DFT results

Compound & Symmetry & Functional & Remark & Formation energy per atom [eV per atom] & expt. \\
\hline
TiTa & R$\bar{3}$m, rhombohedral & SCAN & doubtful: it includes the strain energy of another functional's geometry & 0.15 & - \\
InGaAlP$_{3}$ & P3m1, trigonal & r2SCAN meta-GGA & - & -0.51 & - \\
NbCrPb & P$\bar{6}$2m, hexagonal & r²SCAN+rVV10 & doubtful: it includes the strain energy of another functional's geometry & 0.44 & - \\
NiFe & R$\bar{3}$m, rhombohedral & GGA-PBEsol & doubtful: it includes the strain energy of another functional's geometry & 0.03 & - \\
In$_{2}$Al$_{2}$As$_{3}$Sb & R3m, rhombohedral & SevenNet-0 (machine-learned potential) & - & -0.28 & - \\
NaCl & P6$_{3}$/mmc, hexagonal & PET-MAD-S 1.6 (machine-learned potential) & - & -2.04 & NaCl (phase not stated): formation enthalpy = -411.2 kJ/mol (standard enthalpy) \\
AgGaSe$_{2}$ & P3m1, trigonal & GGA-PBEsol & - & -0.28 & AgGaSe2 (I-42d): formation enthalpy = -239.4 kJ/mol (298 K, EMF) \\
NbCr$_{2}$As$_{12}$ & C2/c, monoclinic & GGA-PBE & - & -0.12 & - \\
Ru$_{2}$Ni$_{2}$GeSi & P$\bar{6}$m2, hexagonal & GGA-PBE & - & -0.27 & - \\
LuGa2AlO6 & Cm & GGA-PBE & - & -2.56 & - \\
TlSbSTe & Pmm2, orthorhombic & PET-OMat-S (machine-learned potential) & doubtful: it includes the strain energy of another functional's geometry & -0.09 & - \\
BiGaS$_{2}$Te & Imm2, orthorhombic & DFT-LDA & doubtful: it includes the strain energy of another functional's geometry & -0.30 & - \\
zincblende ZnS & - & PBE+D3(BJ) & doubtful: it includes the strain energy of another functional's geometry & -0.88 & formation enthalpy = -205.98 kJ/mol (sphalerite, 298.15 K) \\
WMoAl4 & F222 & vdW-DF2 & doubtful: it includes the strain energy of another functional's geometry & -0.13 & - \\
CuTa$_{3}$O$_{8}$ & Pmmn, orthorhombic & GGA-PBE & doubtful: it includes the strain energy of another functional's geometry & -2.51 & - \\
HfPt$_{2}$Se$_{6}$ & P$\bar{3}$m1, trigonal & rSCAN & doubtful: it includes the strain energy of another functional's geometry & -0.79 & - \\